Calculated properties

When Ca2RhP [R3m] is calculated with r2SCAN+rVV10, the colour CIELAB (L*) is 73, the colour CIELAB (a*) is 16, the colour CIELAB (b*) is 3 and the colour CIELAB (C*) is 16. We ran r²SCAN on MgZr6N [P-1] and found that its colour CIELAB (L*) is 78, its colour CIELAB (a*) is 0.00, its colour CIELAB (b*) is 3 and its colour CIELAB (C*) is 3. We ran r²SCAN on V4SiC2P [P-6m2] and found that its colour CIELAB (L*) is 76, its colour CIELAB (a*) is 1, its colour CIELAB (b*) is 7 and its colour CIELAB (C*) is 7. We ran r²SCAN on Ag3Zn3In [P6_3/m] and found that its colour CIELAB (L*) is 86, its colour CIELAB (a*) is 0.00, its colour CIELAB (b*) is -4 and its colour CIELAB (C*) is 4. We ran r²SCAN on HfNiIrGa [F-43m] and found that its colour CIELAB (L*) is 70, its colour CIELAB (a*) is 5, its colour CIELAB (b*) is -2 and its colour CIELAB (C*) is 6. We ran r²SCAN on BaRhSn3 [I4mm] and found that its colour CIELAB (L*) is 75, its colour CIELAB (a*) is 0.00, its colour CIELAB (b*) is -1 and its colour CIELAB (C*) is 1. When Sc3Au2Hg3 [P-62m] is calculated with r²SCAN, the colour CIELAB (L*) is 77, the colour CIELAB (a*) is -2, the colour CIELAB (b*) is 10 and the colour CIELAB (C*) is 10. We ran r²SCAN on CrNi2Zn [P4/mmm] and found that its colour CIELAB (L*) is 85, its colour CIELAB (a*) is 3, its colour CIELAB (b*) is 3 and its colour CIELAB (C*) is 4.